DFT results

DFT-PBE predicts that Al2LiNaO4 (Pc, monoclinic) (+2% isotropic strain within the (100) plane) has a volume of 12.0 Å³/atom. DFT-PBE gives rock-salt NTi (Fm-3m, cubic) (+1.5% isotropic strain within the (001) plane) a density of 5.241 g/cm³, a mean distance to the nearest neighbour of 2.110 Å, a shortest distance from N to its first shell of neighbours of 2.110 Å, a longest distance from N to its first shell of neighbours of 2.156 Å and a strain normal to the (001) plane of -0.665 %. Experiment gives unstrained NTi (face-centred cubic, Fm-3m) a density of 5.4 g/cm³ (298 K). SevenNet-0 (machine-learned potential) predicts that PbSi5Sn2 (P-42m, tetragonal) has a shear modulus (Hill average) of 16.83 GPa, a Young's modulus (Hill average) of 45.97 GPa, an elastic constant C11 of 79.24 GPa, an elastic constant C12 of 48.87 GPa, an elastic constant C13 of 47.25 GPa and an elastic constant C33 of 69.48 GPa. PET-OMat-S (machine-learned potential) predicts that Ge2PbSi (P-4m2, tetragonal) has an elastic constant C44 of 32.64 GPa.